Calculated properties

Crystal, Space group, System, Functional, Result
CsHF, No. 12, -, DFT (PBEsol), formation energy from the elements -1.76 eV atom⁻¹
NaAlO2, I-42d, on the lattice of NaGaO2, HSE06 hybrid DFT, calculated electronic band gap 5.41 eV
TaP2, P-1, -, PET-OMAD-S (machine-learned potential), θD from elastic constants 452.6 K
intermetallic Sc₄Au₃In, No. 166, -, PET-OMat-S (machine-learned potential), lowest zone-center optical phonon frequency (negative if imaginary) 22.69 cm⁻¹
intermetallic ScPtPd₂, No. 123, at p = 5 GPa, r2SCAN meta-GGA, calculated electronic band gap 0.00 eV
intermetallic Zr₂Bi, No. 139, -, rMS-RPBEl, formation energy from the elements -0.42 eV atom⁻¹
yttrium aluminum nitride (YAlN₂), No. 12, -, DFT (PBEsol), total (electronic + ionic) dielectric constant 13.2
Al2NP, R3m, -, r2SCAN+SOC, formation energy from the elements -0.81 eV atom⁻¹